{"formula": "CH3CHOH adsorbed on Ru(0001) precovered with 1.9 (Cp) per nm²", "case": "1.59 nm² cell", "xc": "optB88-vdW//rev-vdW-DF2", "remark": "the same calculation in rev-vdW-DF2 missed its lab check on clean surfaces; the clean surface's cell may differ in width", "change in adsorption energy relative to the clean surface (positive = weaker binding) [eV]": 0.14}
{"formula": "4H-SiC", "case": "arsenic–sulfur defect pair (As_Si–S_C), 4H polytype, charge +1, on the Si site with 4 C at 1.89 to 1.90 Å and the C site with 4 Si at 1.88 to 1.90 Å, atom: C with 3 Si at 1.86 to 1.92 Å and 1 As at 1.92 Å, 1.9 Å from the defect", "xc": "r²SCAN", "C Bader charge q (ground state) [e]": -2.27, "change in C Bader charge relative to the perfect crystal [e]": 0.46}
{"formula": "near-interface nitrogen vacancy in the hBN/monolayer WSe2 heterostructure", "case": "1.9 Å into the h-BN from interface 1, at a site bonded to 3 B", "xc": "HISS", "remark": "one site in one model; shallow levels aren't counted; includes a wider rearrangement of the stack", "most stable charge state from VBM to CBM of ML WSe2 [e]": 1}
{"formula": "polar Pca2₁ phase of Hf0.75Zr0.25O2 with 6.25 cat.% La and compensating vacancies on 1.56% of O sites", "case": "zero stress, single Hf23Zr7La2O63 SQS cell, homogeneous polarization switching with polar and spacer layers interchanged", "xc": "r²SCAN", "remark": "the same calculation in r2SCAN+rVV10 missed its lab check; real films switch at far lower fields", "homogeneous-switching coercive field from the path's steepest slope, forward [MV/cm]": 11.8, "intrinsic coercive field from the maximum slope of the switching path, backward [MV/cm]": 6.1}
{"formula": "rock-salt MgO", "case": "lithium–nitrogen defect pair (Li_Mg–N_O), most favourable atomic arrangement for each defect charge", "xc": "r²SCAN", "remark": "the supercell may bias an open shell's anisotropy; not checked against measurements", "algebraically smallest eigenvalue of Pij, the elastic dipole tensor, in the 0 charge state (positive if the crystal expands) [eV]": -0.5, "middle principal value of the elastic dipole tensor Pij at q = 0 (positive = expands the crystal) [eV]": 1.9, "highest principal component of the elastic dipole tensor, P_max (charge state 0, positive for expansion of the host) [eV]": 6.1}
{"formula": "dimerized Si(100)-(2×1), θ(H) = 1 ML, one H on every dimer atom", "case": "reaction Si-H* + Cu(acac)2 → Si-Cu(acac)* + Hacac (ligand exchange on a hydrogen-ended surface), 1.18 nm² slab cell", "xc": "HSE06-D3(BJ)//r2SCAN+rVV10", "remark": "not checked against measurements", "adsorption energy of the reactant before it reacts (negative values mean binding) [eV]": -0.85, "net reaction energy including product desorption, from separated reactants to separated products [eV]": 0.32, "reaction energy ΔE, separated reactants → separated products, at the most favorable site found [eV]": 0.22, "ΔE_rxn from the separated reactants to the adsorbed products, prior to desorption [eV]": -0.43, "desorption energy of the gaseous product [eV]": 0.76}
{"formula": "gas-phase ion-pair formation e⁻ + WCl5(OtBu) → WCl5⁻ + OtBu⁺ (rearranged) + e⁻", "xc": "B2GP-PLYP-D3(BJ)//ωB97X-D3(BJ)", "remark": "not checked against measurements", "thermochemical threshold at 0 K [eV]": 5.93}
{"formula": "gas-phase proton-transfer reaction MoO2(NH2)Br + NH3 → MoO2(NH2)2 + HBr", "xc": "transition-state theory with Eckart tunneling on CCSD(T)//ωB97X-D3(BJ)", "remark": "the same calculation in ωB97M-V missed its lab check on rates; its basis overbinds saddles with such heavy atoms, so the barrier is probably too low", "log10 k at 100 °C (high-pressure limit, k in cm³ molecule⁻¹ s⁻¹)": -22.3, "log10 k at 200 °C (high-pressure limit, k in cm³ molecule⁻¹ s⁻¹)": -20.4, "log10 k at 300 °C (high-pressure limit, k in cm³ molecule⁻¹ s⁻¹)": -19.2, "log10 k at 400 °C (high-pressure limit, k in cm³ molecule⁻¹ s⁻¹)": -18.3}
{"formula": "amorphous multicomponent oxide with In, Ga and Zn cations in a mole ratio of 1:1:2", "case": "O atom (neighbours Ga at 1.82 Å (which has 4 O), Zn at 1.93 Å (4 O), In at 2.17 Å (4 O); 3.04 Å from the defect) at an O vacancy holding one H (charge 0; as H on metal; the missing O was bonded to 1 In and 2 Zn; nearest metals Zn at 1.7 Å, Zn at 2.0 Å, In at 2.3 Å, Zn at 3.0 Å and Zn at 3.1 Å)", "xc": "HSE06 on r2SCAN geometries", "remark": "a learned potential made the glass; this form is never the stable one in HSE06", "s-orbital spin population in the atom's PAW sphere [electrons]": 0.012, "p-orbital spin population in the atom's PAW sphere [electrons]": 0.107}
{"formula": "o-HfO2", "sg": "Pca2_1, no. 29", "case": "tungsten atom occupying a hafnium lattice site, N↑ − N↓ equivalent to 1 μB at q = +1 and 2 μB at q = 0", "xc": "r²SCAN", "mass-weighted structural difference ΔQ = (Σ mi ΔR_i²)^½ between charge states +1 and 0 [amu^½ Å]": 1.62, "maximum displacement of any atom between the q = +1 and q = 0 geometries [Å]": 0.10}
{"formula": "dimerized (100) surface of Si0.5Ge0.5 with (2×1) periodicity and one chlorine atom adsorbed on each dimer atom", "case": "C atom (in C8H24HfN4; bonded to 3 H and N; C-N 1.48 Å; one of 2 alike) of reacted Hf(NMe2)4 (turned into C8H24ClHfN4 (with Cl from the slab, on Si)), at a coverage of 0.82/nm²", "xc": "r2SCAN+rVV10", "remark": "one random arrangement of the alloy; other products may be lower", "minimum C–H bond length [Å]": 1.08, "longest C-H bond distance [Å]": 1.10, "vertical distance above the highest heavy atom of the adsorbate-free surface [Å]": -0.3}
{"formula": "NH3 adsorbed on Al/Ru-terminated RuAl(110)", "xc": "RPBE//rev-vdW-DF2", "remark": "the same calculation in rev-vdW-DF2 missed its lab check", "adsorption energy (negative values indicate binding) [eV]": -0.62}
{"formula": "HfSiO4 glass", "case": "reaction Si-O + NH3 → Si-NH2 + H-O of one molecule with one Si-O bond, at one 1.59 Å bond picked for a low product, with the attacked Si bonded to 4 O, and the leaving O to 1 Si and 1 Hf at an angle of 103° to the bond, at the transition state", "xc": "r2SCAN+rVV10", "remark": "a learned potential made the glass; the highest of 2 saddles", "imaginary frequency ν‡ with the rest of the glass network frozen [cm^-1]": 1033, "d(Si–O) between the attacked and leaving atoms [Å]": 1.79, "d(Si–N) between the attacked atom and the N from the molecule [Å]": 1.83, "d(N_molecule–H_transferred) [Å]": 1.40, "distance of the transferred hydrogen atom from the leaving oxygen atom [Å]": 1.14}
{"formula": "tungsten carbide (WC)", "sg": "P-6m2, no. 187", "case": "diffusion of interstitial fluorine, kick-out path with F replacing lattice C, slowest axis, lying in the (001) plane", "xc": "PBEsol + harmonic transition-state theory on rescaled r2SCAN geometries and vibrations", "remark": "not checked against measurements; a lower path may have been missed; most of the impurity would be trapped at vacancies, so a measured diffusivity would be lower", "base-10 logarithm of the diffusivity D (m²/s) at 100 °C": -50.7, "base-10 logarithm of the diffusivity D (m²/s) at 400 °C": -30.6, "base-10 logarithm of the diffusivity D (m²/s) at 800 °C": -21.3, "activation energy for diffusion from the Arrhenius slope at 400 °C [eV]": 3.33, "base-10 logarithm of the Arrhenius prefactor for diffusion in m²/s at 400 °C": -5.7}
{"formula": "added cobalt atom in amorphous SiO2 of normal density made by bond switching", "case": "charge: +1, configurational average over supercells", "xc": "r²SCAN", "remark": "the glass is a bond-switching model", "Bader charge of Co at the start of migration [e]": 0.82, "initial-state total magnetic moment for migration [Bohr magnetons]": 2, "nearest-neighbour distance of Co in the initial state of migration [Å]": 2.12, "strain energy of the glass in the initial state of migration [eV]": 0.54}
{"formula": "adsorbate-free Rh(111)", "case": "C atom (in C2H6Al; bonded to 3 H and Al) of the adsorbed product of the step AlMe3 → AlMe2* + Me*, at a coverage of 1.01/nm²", "xc": "RPBE ΔSCF on r2SCAN+rVV10 geometries", "remark": "its lab check passed, but had no case like this; the product may have lower forms", "C 1s core-level binding energy (CLBE, Fermi-level reference, aligned to one measured peak) [eV]": 283.52}
{"formula": "zircon (ZrSiO4)", "case": "diffusion of interstitial palladium, path: the lowest for long-range travel along one line, charge 0", "xc": "GGA-PBEsol", "remark": "not checked against measurements", "migration barrier [eV]": 0.12}
{"formula": "bare anatase TiO2(101)", "case": "Cl atom (bonded to Ti of the surface) of reacted SiCl4 (split into Cl3Si (on O and Ti) and Cl (on Ti)), coverage 0.86 per nm²", "xc": "HSE06 ΔSCF on r2SCAN+rVV10 geometries", "remark": "not checked against measurements; other products may be lower", "Cl 2p3/2 core-level shift (CLS) from the line of Cl bound to Si in gas-phase SiCl4 [eV]": -3.50}
{"formula": "a-HfO2/a-SiO2 capacitor with TiN(001) top and bottom electrodes and an extra 1.7 O atoms per nm²", "case": "Ti atom (bonded to 1 O at 2.02 Å and 4 N at 2.04 to 2.17 Å; 2.2 Å from the defect's centre; in the electrode's outer plane against the amorphous HfO2) at an N vacancy (in the electrode's outer plane against the amorphous HfO2) in a stack", "xc": "PBEsol ΔSCF on r2SCAN geometries", "remark": "atoms' shifts narrowly missed their lab check; one small model of the interface; the stack has a lower, rebuilt form", "Ti 2p3/2 XPS peak position in binding energy (EF = 0, calibrated to one measured peak) [eV]": 455.50, "shift in the titanium 2p binding energy from its average in the interior of the electrode in the structure without the defect [eV]": -0.07, "Ti 2p core-level shift in the initial-state approximation, relative to the average for atoms inside the electrode in the absence of the defect [eV]": -0.01, "ΔEB(Ti 2p), final-state component, with zero at the mean line inside the electrode of the defect-free stack [eV]": -0.06}
{"formula": "W(110)-(2×1)-O surface, 0.5 ML O in threefold hollows", "case": "band of the W-O stretch of O bonded to Hf and three W (the 3rd highest in wavenumber of 3 such; one mode per cell) at the reacting site after the step HfCl4 → HfCl3* + Cl*, lateral cell size 1.1 nm²", "xc": "r2SCAN+rVV10", "remark": "the product may have lower forms", "mean internuclear distance r of the bonds taking part in the stretch [Å]": 2.264, "axial component of the bond's Cartesian interatomic force constant [eV/Å²]": 1.8, "share of the assigned vibration in the band [%]": 76}
{"formula": "rutile SnO2", "case": "cobalt atom occupying a tin lattice site, uncharged, spin magnetic moment 1 μB", "xc": "r²SCAN", "cobalt–oxygen distance for the 2 closest oxygen neighbors [Å]": 1.92, "Co–O bond-stretching force constant (2 nearest O neighbours) [eV/Å²]": 2.7, "interatomic distance r(Co–O) to the 3rd through 6th closest O atoms [Å]": 1.93, "Co–O stretching force constant for the 3rd to 6th nearest O atoms [eV/Å²]": 4.4}
{"formula": "Ge-I", "case": "bismuth–carbon defect pair (Bi_Ge–C_Ge), at the measured lattice, charge +1, atom: Ge with 1 C at 2.08 Å and 3 Ge at 2.48 to 2.50 Å, 2.1 Å from the defect", "xc": "HSE06 ΔSCF on r2SCAN geometries", "remark": "such values missed their lab check; one k-point can split like atoms by about 0.3 eV", "Ge 2p core-electron binding energy shift (ΔCEBE) relative to the pristine lattice [eV]": 0.56}
{"formula": "interstitial B in the subsurface of Al/Rh-terminated RhAl(110)", "case": "B areal density 1.3 nm⁻², energetically preferred site between 2.15 and 4.3 Å deep", "xc": "r2SCAN+rVV10 on rescaled rev-vdW-DF2 geometries", "remark": "the same calculation in rev-vdW-DF2 missed its lab check on pure metals", "E_abs = E(host + B) − E(host) − [E(BH3, gas) − 3/2 E(H2, gas)] [eV]": 2.54, "relative energy (on-surface boron taken as zero) [eV]": 2.95}
{"formula": "amorphous multicomponent oxide with In, Ga and Zn cations in a mole ratio of 2:3:1", "case": "O atom (bonded to 1 In and 2 Ga; 3.04 Å from the defect) at interstitial H (charge -1; as a hydroxyl; nearest metals Ga at 2.6 Å, Ga at 2.6 Å, Ga at 2.8 Å, Ga at 3.4 Å and Zn at 3.4 Å)", "xc": "r²SCAN", "remark": "such values missed their lab check; a learned potential made the glass; it may ionize in a larger cell; metals trap two of the electrons, and in HSE06 such forms are almost never as stable as charge +1", "NQCC C_Q for ¹⁷O [MHz]": 4.98, "asymmetry ηQ of the quadrupole coupling tensor": 0.89}